DFT results

LuRbFr₂F₆ (Fm3̄m) by r2SCAN+D3(BJ)-ATM → ΔEf -3.57 eV atom⁻¹
Sn₄NiLa₂ (Amm2) by HSE06 (remark: doubtful: it includes the strain energy of another functional's geometry) → ΔEf -0.75 eV atom⁻¹
MnCuSrSe₃ (Cmcm) by r²SCAN → ΔEf -1.12 eV atom⁻¹
MoTi₂HfN₄ (P3̄m1) by PBEsol → ΔEf -1.32 eV atom⁻¹